Calculated properties

1. diamond-cubic Ge (Fd-3m), Mn on Ge's site, at the measured lattice, charge -2, spin 5/2, about Td symmetry, nucleus: Ge with 3 Ge at 2.43 to 2.44 Å and 1 Mn at 2.46 Å, 2.46 Å from the atom with the most spin, mean of 4 alike: DFT-HSE06 (remark: the isotropic part lacks core polarization) germanium-73 hyperfine tensor eigenvalue closest to zero 3.98 MHz, ⁷³Ge hyperfine principal value A2 (ordered by magnitude) 3.98 MHz, largest-magnitude principal value of the ⁷³Ge hyperfine tensor 4.71 MHz